## WMoSrBaO8 (I-4m2)
r²SCAN-L results
mean atomic volume: 18.0 Å³ per atom

## AlNaCs2BrF5 (I4mm)
DFT-PBEsol results
ε∞ (isotropic average): 2.401
mean long-wavelength refractive index: 1.550
birefringence Δn (ne − no): -0.029

## Ta2TiCo9 (P-3m1), -3% biaxial strain in the (0001) plane
DFT-HSE06 results
N(E) within ~0.4 eV of EF: 0.265 states/eV per atom
energy relative to the unstrained structure: 42.38 meV/atom
mean in-plane normal stress in the tension-positive convention: -21.23 GPa

## Ga4N2PSb (Cm)
r²SCAN+SOC results
remark: doubtful: it includes the strain energy of another functional's geometry
formation enthalpy: -0.07 eV per atom

## Lu8Si5C (I-4)
DFT (LDA) results
calculated VBM–CBM gap: 0.00 eV

## PbSn2Ca3Te6 (C2/m)
SCAN results
energy of mixing ΔE_mix (reference states: CaSnTe2 and CaPbTe2, both in space group P4/mmm): 0.580 meV/atom

## CuAu3 (P4/mmm)
DFT-r2SCAN results
remark: without LO-TO splitting
highest optical phonon frequency at Γ: 191 cm⁻¹

## Pd2RbCs3Te2Se2 (P1)
DFT-r2SCAN results
average distance d_avg from Se to the 2 nearest atoms: 2.535 Å

## La2PdPt (Amm2)
rev-vdW-DF2 results
remark: doubtful: it includes the strain energy of another functional's geometry
formation enthalpy: -0.98 eV per atom

## Li5AgCu4 (Cmmm), -2.25% uniaxial strain along [100]
MACE-MPA-0 (machine-learned potential) results
lowest zone-center optical phonon frequency (negative if imaginary): 58.72 cm⁻¹

## Tl2SBr5Cl (I4mm)
DFT-PBEsol results
formation enthalpy: -0.54 eV per atom

## ZnSc4C2S (P-6m2)
DFT-HSE06 results
N(E) within ~0.2 eV of EF: 0.483 states/eV per atom

## CdSe (P4_2/mnm)
r²SCAN0 results
calculated VBM–CBM gap: 2.59 eV
observed: CdSe (wurtzite, P63mc): band gap 1.73 eV

## CdMn3Te4 (P-43m)
PBEsol+DMFT results
remark: not the ground state
calculated VBM–CBM gap: 1.68 eV

## Ga3Al2PAs4 (R3m)
WC results
electron effective mass m*: 0.09 m0

## Au3Pt2 (R-3m), (0001) biaxial strain, ε = +1%
DFT-r2SCAN results
out-of-plane strain ε⊥ for the (0001) orientation: -1.183 %

## Al3Cu4Ti (P4/mmm)
DFT-HSE06 results
second-order elastic constant C33: 159.5 GPa
second-order elastic constant C44: 80.02 GPa
Hill-averaged Poisson ratio: 0.297
polycrystalline longitudinal sound velocity: 5.871 km/s
vt (polycrystal): 3.153 km/s
Debye temperature (elastic): 440.6 K

## GaRh2Ge (Fm-3m)
DFT-HSE06 results
calculated VBM–CBM gap: 0.00 eV

## Al4HgSb4S (R3m)
DFT (LDA) results
remark: doubtful: the gap is so narrow that the bands may be inverted
harmonic average of the effective mass of holes over crystal directions: 0.140 m0

## SrSb2Sc2O7 (R32)
DFT-PBEsol results
formation enthalpy: -2.45 eV per atom

## GeBi2S4 (R-3m), 1.5 GPa
rVV10 results
mean atomic volume: 24.4 Å³ per atom

## Co2N (Pnnm), +0.8% biaxial strain in the (001) plane
DFT (LDA) results
N(E) within ~0.2 eV of EF: 0.855 states/eV per atom
energy relative to the unstrained structure: 1.310 meV/atom
mean in-plane normal stress in the tension-positive convention: 3.306 GPa

## Pt3TeSe5 (P3m1)
rVV10 results
bulk elastic modulus: 55 GPa

## GeSnO3 (R-3)
DFT-PBEsol results
lowest zone-center optical phonon frequency (negative if imaginary): 106.1 cm⁻¹

## V2CGe (R3m)
SG4 results
N(E) within ~0.2 eV of EF: 0.664 states/eV per atom
average Fermi velocity: 3.180 10⁵ m/s
ħω_p (directional average): 4.341 eV
in-plane Drude plasma frequency: 4.725 eV
Drude plasma energy ħω_p along the c axis: 3.448 eV
⟨ρλ⟩ (orientational average): 10.78 10⁻¹⁶ Ω m²

## Ga5P2AsBi2 (C2)
DFT-HSE06 results
calculated VBM–CBM gap: 0.58 eV

## ordered Mg0.5Zn0.5O (I4_1/amd), -1.6% uniaxial deformation along [001]
rigid-ion Morse (force field) results
energy relative to the unstrained structure: 2.021 meV/atom
σ_uniaxial (tensile > 0): -4.498 GPa

## Mo2RuNb (Imm2)
DFT-PBEsol results
remark: without LO-TO splitting
highest optical phonon frequency at Γ: 248 cm⁻¹

## Ag5Ba (P6/mmm)
DFT-r2SCAN results
product of resistivity and electron mean free path along the c direction: 8.677 10⁻¹⁶ Ω m²

## PtCoY2C (P4/mmm)
DFT-r2SCAN results
mean atomic volume: 17.5 Å³ per atom

## Al3AgZr4 (I4/mmm)
DFT-HSE06 results
mean atomic volume: 19.3 Å³ per atom

## YRbSSe (R3m)
PET-OMAD-S+D3(BJ) (machine-learned potential) results
lowest zone-center optical phonon frequency (negative if imaginary): 83.24 cm⁻¹